Simulation summary

We ran r²SCAN+rVV10 on the etch step (*N)2(*NH)Si(SH) + HF(g) → (*N)2(*NH)SiF + H2S(g) (HF replacing SH) on NH2/NH-terminated β-Si3N4(0001) (6.0 NH2/nm², 6.0 NH/nm²) (computational cell spanning 1.50 nm² in the surface plane) (remark: this method missed its lab check on barriers) and found that its activation energy Ea with respect to the adsorbed reactant state is 2.06 eV. When vacancy-mediated chromium diffusion in MoN [Pnma] (Mo-site substitution plus Mo vacancy, b < c < a cell convention) is calculated with r2SCAN meta-GGA, the Bader atomic charge of chromium in the transition-state configuration is 1.36 e, the transition-state chromium magnetic moment is 1.70 Bohr magnetons, the defect relaxation volume in the saddle-point configuration is -4.2 Å^3, the minimum Cr-N distance at the transition state is 2.03 Å and the minimum Cr-Mo distance at the transition state is 2.41 Å. When Fe_1 on Pd(100) is calculated with RPBE (remark: the same calculation in r2SCAN+rVV10 missed its lab check on barriers; the slab's magnetism may be an artefact), the activation energy for adatom hopping along the easiest direction is 1.014 eV and the adatom–surface atom exchange barrier, Eex is 0.515 eV. When an N atom (in NH; bonded to H, and to O of the surface; accepting an H bond from O) of reacted atomic N (turned into NH (with H from the slab, on O)) on am-Al2O3 with a surface OH concentration of 7.2 per nm² (adsorption density 0.90 nm⁻²) is calculated with r²SCAN+rVV10 (remark: one small patch, and a learned potential made the glass; the surface is metastable, as it has a lower form; other products may be lower), the d_N-H is 1.02 Å, the d(N–O_surf) is 1.33 Å, the d(H···A) of the H-bond accepted from O is 1.55 Å and the height along the surface normal, measured from the adsorbate-free slab's topmost heavy atom is 0.1 Å. We ran r²SCAN on HSE06 geometries on Si on As's site next to a vacancy of As in zinc-blende GaAs [F-43m] (charge +1, spin 1/2, about Cs symmetry, nucleus: Ga with 3 As at 2.40 Å, 4.34 Å from the atom with the most spin, mean of 2 alike) (remark: this charge is never the stable one; the isotropic part lacks core polarization; in a test radical the isotropic part was over 25% off the all-electron value) and found that its gallium-69 contact hyperfine constant is 23.4 MHz and its axial hyperfine coupling constant b of ⁶⁹Ga (with A∥ = a + 2b) is 12.9 MHz. When an individual Y atom on an uncovered TiN(100) substrate is calculated with transition-state theory on r²SCAN+rVV10 (remark: this method missed its lab check on barriers; the program warned about an electronic state), the hopping rate per path in the easiest direction at 25 °C is 1.9e+08 s⁻¹, the hopping rate per path in the easiest direction at 100 °C is 1.1e+09 s⁻¹, the hopping rate per path in the easiest direction at 250 °C is 8.1e+09 s⁻¹ and the hopping rate per path in the easiest direction at 400 °C is 2.5e+10 s⁻¹. When heavily doped InGaZnO4 (R3m) in which 1.4×10²¹ vanadium atoms per cm³ replace 11.1% of the zinc atoms (periodically doped crystal, Ga and Zn segregated by layer, neutral dopants, cell held at the pristine r2SCAN size and shape, no spin-orbit interaction) is calculated with r2SCAN meta-GGA (remark: not checked against measurements), the εF − εc for rigid undoped-host bands at matched electron concentration is 1.338 eV and the D(EF) for rigid bands of the pure host at matched electron density is 2.1e+21 per eV per cm³. We ran HISS on an O vacancy near the interface of HfO2/SiO2 on the (001) surface of Si (interface 3 (2nd SiO2/HfO2) + 2.8 Å into a-HfO2, site with 4 bonded Hf) (remark: one site in one model; the defect moves or rebonds away from this site; a lower structure may be missing; the same calculation in HSE06 missed its lab check) and found that its thermodynamic charge-state transition energy (+2/0) from the top of the silicon valence band is 0.92 eV. We ran r²SCAN + Kubo-Greenwood on PBEsol geometries on randomly placed Si vacancies in TiSi [Pnma] (6.2 per 100 lattice sites, or 12% of the Si sites, begun with parallel moments, atoms at rest, averaged over directions) (remark: may be somewhat high, as the method gives the perfect crystal a resistivity too; the host has few or slow carriers, so it may be off severalfold; this functional tends to overestimate metals' moments; relaxed without spin) and found that its ρ0↑ (↑ = spin parallel to the starting moments) is 290 μΩ·cm and its residual resistivity ρ_↓ of the spin channel antiparallel to the initial magnetic moments is 340 μΩ·cm. When an O atom (bonded to 4 In; 3.52 Å from the defect) at an O vacancy holding one H (charge +1; as H on metal; the missing O was bonded to 4 In; nearest metals In at 2.0 Å, In at 2.4 Å, In at 2.5 Å, In at 2.6 Å and In at 3.4 Å) in In2O3 (amorphous) is calculated with r2SCAN meta-GGA (remark: such values missed their lab check; a learned potential made the glass), the ¹⁷O quadrupolar coupling constant C_Q is -1.17 MHz and the asymmetry parameter η of the electric field gradient tensor is 0.54. When an H atom (neighbours Ga at 1.57 Å (which has 3 O); nearest O at 2.80 and 2.81 Å) at interstitial H (charge -1; as H on metal; nearest metals Ga at 1.6 Å, Zn at 2.9 Å, Zn at 3.1 Å, Ga at 3.2 Å and Zn at 3.4 Å) in amorphous Ga-Zn-O with Ga:Zn = 1:2 is calculated with LAK on r²SCAN geometries (remark: such values missed their lab check, which had only other elements; a learned potential made the glass; usually not the lowest form at this charge), the ²H NMR quadrupolar coupling parameter C_Q is 0.076 MHz and the asymmetry parameter η of the electric field gradient tensor is 0.03. When a P_{i} center in beta-Ga2O3 (N_defect = 1e20 cm^-3, charge state +5, free-carrier scattering omitted) is calculated with PBEsol (partly with r²SCAN force constants) + T-matrix and Boltzmann transport (remark: the same calculation in r2SCAN missed its lab check on dopants that give free carriers; the defect's scattering is probably a little low; rough, as a distortion around the defect is nearly unstable), the mean defect scattering rate of 1.5 THz phonons is 110 ns⁻¹, the mean defect scattering rate of 2 THz phonons is 190 ns⁻¹, the mean defect scattering rate of 3 THz phonons is 340 ns⁻¹, the mean defect scattering rate of 4 THz phonons is 250 ns⁻¹ and the mean defect scattering rate of 6 THz phonons is 270 ns⁻¹.